Simulation summary

formula & system & method & remark & result \\
\hline
gas-phase reaction CuBr2 → CuBr + Br & - & ωB97M-V//PBE0-D3(BJ) & - & bond dissociation enthalpy, ΔH_298 188.5 kJ mol⁻¹; Gibbs free energy change of the reaction at 298 K and 1 bar 152 kJ mol⁻¹; Gibbs free energy change of the reaction at 500 K and 1 bar 126 kJ mol⁻¹; Gibbs free energy change of the reaction at 700 K and 1 bar 100 kJ mol⁻¹ \\
gas-phase reaction LaI3 → LaI2 + I & - & ωB97M(2)//PBE0-D3(BJ) & not checked against measurements & bond dissociation enthalpy, ΔH_298 379.2 kJ mol⁻¹ \\
gas-phase reaction MoCl2(NH2)3 → MoCl(NH2)3 + Cl & - & CCSD(T)//PBE0-D3(BJ) & a ground state's spin is unsure & bond dissociation enthalpy, ΔH_298 327.3 kJ mol⁻¹ \\
gas-phase reaction GeMe3(OH) → GeMe3 + OH & - & r2SCAN-D4//PBE0-D3(BJ) & not checked against measurements & bond dissociation enthalpy, ΔH_298 429.7 kJ mol⁻¹ \\
the gas-phase reaction In(CF3)Cl2 → InCl2 + CF3 & - & PBE0-D3(BJ) & not checked against measurements & bond dissociation enthalpy, ΔH_298 211.2 kJ mol⁻¹; ΔS_rxn at 298 K and 1 bar 157 J/(mol K) \\
gas-phase reaction SnH3Me → SnH3 + Me & - & PBE0-D3(BJ) & - & bond dissociation enthalpy, ΔH_298 280.9 kJ mol⁻¹; ΔS_rxn at 298 K and 1 bar 151 J/(mol K) \\
gas-phase reaction YCp2(OH) → YCp2 + OH & - & PBE0-D3(BJ) & not checked against measurements & bond dissociation enthalpy, ΔH_298 511.5 kJ mol⁻¹; ΔS_rxn at 298 K and 1 bar 137 J/(mol K) \\
gas-phase reaction Si(nPr)F3 → SiF3 + nPr & - & PBE0-D3(BJ) & - & bond dissociation enthalpy, ΔH_298 394.7 kJ mol⁻¹; ΔS_rxn at 298 K and 1 bar 190 J/(mol K) \\
gas-phase reaction GeH2I2 → GeH2I + I & - & ωB97M(2)//PBE0-D3(BJ) & - & bond dissociation enthalpy, ΔH_298 266.6 kJ mol⁻¹ \\
gas-phase reaction BMe2(acac) → BMe(acac) + Me & acac: acetylacetonato & CCSD(T)//PBE0-D3(BJ) & not checked against measurements & bond dissociation enthalpy, ΔH_298 221.2 kJ mol⁻¹ \\
the gas-phase reaction Hf(tBu)(OMe)3 → Hf(OMe)3 + tBu & - & ωB97M-V//PBE0-D3(BJ) & not checked against measurements & bond dissociation enthalpy, ΔH_298 274.9 kJ mol⁻¹; Gibbs free energy change of the reaction at 298 K and 1 bar 208 kJ mol⁻¹; Gibbs free energy change of the reaction at 500 K and 1 bar 161 kJ mol⁻¹; Gibbs free energy change of the reaction at 700 K and 1 bar 114 kJ mol⁻¹ \\
gas-phase reaction Sb(OEt)3 → Sb(OEt)2 + OEt & - & r2SCAN-D4//PBE0-D3(BJ) & not checked against measurements & bond dissociation enthalpy, ΔH_298 299.4 kJ mol⁻¹ \\